Calculated properties

Formula & Case & Theory & Remark & Result \\
\hline
amorphous form of Ga₂O₃ & O atom (bonded to 3 Ga at 1.85 to 1.95 Å), quenched, defect-free, sample ID 4 & HSE06 on r2SCAN geometries & such values missed their lab check; a learned potential made the glass & ¹⁷O C_Q 4.88 MHz \\
low-density a-InGaZnO₄ model with ρ = 5.53 g·cm⁻³ & O atom (bonded to 2 Ga and 1 Zn; 2.57 Å from the defect) at an O vacancy holding one H (charge +1; as H on metal; the missing O was bonded to 1 Ga and 2 Zn; nearest metals Ga at 1.7 Å, Zn at 2.0 Å, Ga at 3.0 Å, Zn at 3.1 Å and Ga at 3.7 Å) & DFT-r2SCAN & such values missed their lab check; a learned potential made the glass; the sign means little, as η is near 1 & ¹⁷O C_Q -4.33 MHz; asymmetry η_Q of the quadrupole coupling tensor 0.97 \\
a-InZnO (In:Zn = 1:3) & O atom (bonded to 1 In and 4 Zn; 3.98 Å from the defect) at an O vacancy holding one H (charge +1; as H on metal; the missing O was bonded to 1 In and 3 Zn; nearest metals Zn at 1.9 Å, Zn at 2.0 Å, In at 2.3 Å, Zn at 2.4 Å and Zn at 3.1 Å) & HSE06 on r2SCAN geometries & such values missed their lab check; a learned potential made the glass; the sign means little, as η is near 1 & ¹⁷O C_Q 1.71 MHz \\
a-GaZnO (Ga:Zn = 5:1) & O atom (bonded to 1 Ga and 3 Zn; 3.81 Å from the defect) at interstitial H (charge -1; as H on metal; nearest metals Ga at 1.6 Å, Ga at 2.4 Å, Ga at 2.9 Å, Ga at 3.0 Å and Zn at 3.1 Å) & HSE06 on r2SCAN geometries & such values missed their lab check; a learned potential made the glass; usually not the lowest form at this charge & ¹⁷O C_Q 2.96 MHz \\
non-crystalline In–Ga–Zn oxide with [In]:[Ga]:[Zn] = 2:1:1 & O atom (bonded to 2 In, 1 Ga and 1 Zn; 2.88 Å from the defect) at interstitial H (charge +1; as a hydroxyl; nearest metals Zn at 2.4 Å, Ga at 2.5 Å, In at 2.6 Å, In at 2.7 Å and In at 2.7 Å) & DFT-r2SCAN & such values missed their lab check; a learned potential made the glass; the sign means little, as η is near 1 & ¹⁷O C_Q 2.24 MHz; asymmetry η_Q of the quadrupole coupling tensor 0.97 \\
a-InZnO (In:Zn = 1:1) & O atom (bonded to 2 In and 2 Zn; 3.02 Å from the defect) at an O vacancy holding one H (charge +1; as H on metal; the missing O was bonded to 3 In and 1 Zn; nearest metals In at 2.0 Å, In at 2.3 Å, In at 2.5 Å, Zn at 2.6 Å and Zn at 2.6 Å) & LAK on r2SCAN geometries & such values missed their lab check; a learned potential made the glass & ¹⁷O C_Q -2.04 MHz \\
amorphous In-Ga-Zn oxide (In:Ga:Zn = 3:1:1) & O atom (bonded to 3 In and 1 Ga at 1.88 to 2.38 Å), defect-free, quenched sample 1 & LAK on r2SCAN geometries & such values missed their lab check; a learned potential made the glass & ¹⁷O C_Q -2.05 MHz \\
amorphous form of In₂O₃ & O atom (bonded to 3 In at 2.10 to 2.13 Å), quenched, defect-free, sample ID 2 & HSE06 on r2SCAN geometries & such values missed their lab check; a learned potential made the glass & ¹⁷O C_Q 5.51 MHz \\
amorphous In-Ga-Zn oxide (In:Ga:Zn = 2:1:2) & O atom (bonded to 1 In and 3 Zn at 1.94 to 2.32 Å), defect-free, quenched sample 3 & HSE06 on r2SCAN geometries & such values missed their lab check; a learned potential made the glass & ¹⁷O C_Q -4.36 MHz \\
non-crystalline In–Ga–Zn oxide with [In]:[Ga]:[Zn] = 2:2:1 & O atom (neighbours Ga at 1.91 Å (which has 4 O), Ga at 1.96 Å (5 O), Zn at 1.96 Å (5 O), Zn at 2.23 Å (3 O); 3.18 Å from the defect) at interstitial H (charge -1; as H on metal; nearest metals Zn at 1.6 Å, In at 2.0 Å, In at 3.3 Å, Ga at 3.4 Å and In at 3.6 Å) & DFT-r2SCAN & such values missed their lab check; a learned potential made the glass; usually not the lowest form at this charge; includes a lasting rearrangement of the glass & ¹⁷O C_Q 1.68 MHz; asymmetry η_Q of the quadrupole coupling tensor 0.68 \\
non-crystalline In–Ga–Zn oxide with [In]:[Ga]:[Zn] = 1:4:1 & O atom (bonded to 1 In and 2 Ga; 3.27 Å from the defect) at an O vacancy (charge +2; the missing O was bonded to 1 In and 2 Ga; nearest metals Ga at 2.4 Å, In at 2.5 Å, Ga at 2.9 Å, Ga at 2.9 Å and Ga at 3.3 Å) & LAK on r2SCAN geometries & such values missed their lab check; a learned potential made the glass & ¹⁷O C_Q 4.90 MHz \\
amorphous In-Ga-Zn oxide (In:Ga:Zn = 10:1:1) & O atom (bonded to 3 In and 1 Zn; 3.31 Å from the defect) at an O vacancy holding one H (charge +1; as H on metal; the missing O was bonded to 2 In and 1 Ga; nearest metals Ga at 2.0 Å, In at 2.4 Å, In at 2.7 Å, In at 3.1 Å and In at 3.3 Å) & LAK on r2SCAN geometries & such values missed their lab check; a learned potential made the glass & ¹⁷O C_Q 1.17 MHz \\